Crystal & Symmetry & Case & Theory & Volume [Å³/atom] \\
\hline
YRh2NiB & P4/mmm & +2% uniaxial strain along [100] & DFT (PBEsol) & 13.8 \\
pyrite-type MgO2 & - & -4.5% biaxial strain in the (001) plane & DFT (r2SCAN) & 8.8 \\
ordered Mg0.5Cd0.5S0.5Se0.5 & Pmm2 & at 1 GPa & vdW-DF-cx & 25.5 \\
Hf4InB2P & P-6m2 & - & MACE-MPA-0 (machine-learned potential) & 17.7 \\
Nb4WCN4 & P-6m2 & - & DFT (PBEsol) & 10.6 \\
SrNiP & P-6m2 & - & DFT (PBEsol) & 19.3 \\
Na3Sr3AsSb2 & P-62m & at 6 GPa & DFT (PBEsol) & 25.8 \\
Ta2W4Ti & R-3m & - & r²SCAN+SOC & 16.4 \\